First-principles data

Compound  System  Method  Remark  Quadrupole coupling C_Q of ¹⁷O [MHz]
non-crystalline InGaZnO4  O atom (bonded to 2 In and 1 Ga; 2.67 Å from the defect) at an O vacancy holding one H (charge +1; as H on metal; the missing O was bonded to 1 In, 2 Ga and 1 Zn; nearest metals Ga at 1.8 Å, Zn at 2.1 Å, In at 2.3 Å, Ga at 2.3 Å and Ga at 3.4 Å)  HSE06 on r2SCAN geometries  such values missed their lab check; a learned potential made the glass  5.37